DFT results

3C-SiC, O interstitial (O<sub>i</sub>), defect conc. 1E20/cm³, charge 0; r²SCAN + T-matrix and Boltzmann transport (remark: this method missed its lab check; rough, as an atom is too loosely held to be harmonic); mode-averaged phonon-defect scattering rate at ν = 2 THz 0.35 ns⁻¹; mode-averaged phonon-defect scattering rate at ν = 3 THz 1.1 ns⁻¹; mode-averaged phonon-defect scattering rate at ν = 4 THz 4.6 ns⁻¹; mode-averaged phonon-defect scattering rate at ν = 6 THz 91 ns⁻¹; mode-averaged phonon-defect scattering rate at ν = 8 THz 94 ns⁻¹; mode-averaged phonon-defect scattering rate at ν = 12 THz 61 ns⁻¹
monoclinic Ga<sub>2</sub>O<sub>3</sub>, Cr replacing Ga (CrGa), defect density 1e20 cm⁻³, oct. Ga site, charge state 0, 2S = 3; HSE06 (partly with r²SCAN force constants) + T-matrix and Boltzmann transport (remark: the same calculation in r2SCAN missed its lab check; leaves out scattering by the defect's spin or reorientation); mode-averaged phonon-defect scattering rate at ν = 1.5 THz 0.22 ns⁻¹; mode-averaged phonon-defect scattering rate at ν = 2 THz 0.89 ns⁻¹; mode-averaged phonon-defect scattering rate at ν = 3 THz 3.1 ns⁻¹; mode-averaged phonon-defect scattering rate at ν = 4 THz 17 ns⁻¹; mode-averaged phonon-defect scattering rate at ν = 6 THz 40 ns⁻¹